formula, system, theory, remark, highest harmonic normal-mode frequency of the gas species with the glass network fixed [cm⁻¹], "guest harm. vib. freq. (2nd highest, glass fixed) [cm⁻¹]", 3rd highest harmonic frequency of the guest (host atoms fixed) [cm⁻¹], 4th highest guest harmonic frequency in the frozen-host approximation [cm⁻¹], 5th highest guest harmonic frequency in the frozen-host approximation [cm⁻¹], 6th highest guest harmonic frequency in the frozen-host approximation [cm⁻¹]
amorphous GeS2, "one NH3 molecule, at one cell's bottleneck, centred 2.59 Å from the nearest atom of the undisturbed glass, closest contact H to S 2.41 Å, at the transition state", r2SCAN+rVV10, "a learned potential made the glass; one of the path's saddles is unconfirmed, so the barrier may be too low; a lower path may be missing", 3580, 3550, 3430, 1630, 1610, 1010